Simulation summary

[LDA on r2SCAN+rVV10 geometries] free-standing (011) slab of polar orthorhombic (Pca21) Hf0.5Zr0.5O2 with 8 cation layers, polar axis c, Hf and Zr in alternate planes, with 5 H2O taken up on each face per 37 Å² cell (remark: the same calculation in r2SCAN+rVV10 missed its lab check; includes the effect of the field from its faces' net charge; the bare film is only metastable): energy change from the bare film (per H2O taken up, negative if favorable) = -1.499 eV
[r2SCAN+rVV10] free-standing (001) slab of polar orthorhombic (Pca21) ZrO2 with 6 cation layers, polar axis c, with 1 × (O²⁻ added on the positive face and O²⁻ taken off on the negative face) per 27 Å² cell, faces named by its polarization as cut (remark: not checked against measurements; the film left that phase as it relaxed, and what it became depends on the search; rough, as the bare film leaves this phase): energy change from the bare film (per pair of charges put on the faces, negative if favorable) = 0.000 eV
[one-shot HSE06 on r2SCAN+rVV10 orbitals and geometries] free-standing (011) slab of polar orthorhombic (Pca21) HfO2 with 8 cation layers, polar axis c, 1×2 cell, with 1 × (F⁻ added on the positive face and O replaced by F on the negative face) per 74 Å² cell (remark: not checked against measurements; includes the effect of the field from its faces' net charge; the bare film is only metastable): energy change from the bare film (per pair of charges put on the faces, taking up HF and giving off H2O, negative if favorable) = -4.687 eV